Simulation summary

Compound	Case	Theory	Remark	Initial-state Ta 4f binding energy shift due to the defect, for a single atom 2.0 Å from the defect centre [eV]	Initial-state Hf 4f binding energy shift due to the defect, for a single atom 2.0 Å from the defect centre [eV]	Initial-state Hf 4f binding energy shift due to the defect, for a single atom 2.2 Å from the defect centre [eV]	Initial-state O 1s binding energy shift due to the defect, for a single atom 2.3 Å from the defect centre [eV]	Initial-state O 1s binding energy shift due to the defect, for a single atom 2.4 Å from the defect centre [eV]	Defect-induced ΔEB(O 1s) (initial state, averaged over 2 atoms 2.5 Å from the defect center) [eV]
TaN(001)/a-HfO2/TaN(001) stack with 4.8 extra O atoms per nm²	interstitial O (2.2 Å into the amorphous HfO2 from the electrode's outer plane; nearest its centre are O at 0.0 Å, Ta at 2.0 Å and Hf at 2.0 Å) in a stack	PBEsol on r²SCAN geometries	atoms' shifts narrowly missed their lab check; one small model of the interface; the stack has a lower, rebuilt form	0.06	-0.50	0.32	0.23	-0.26	-0.26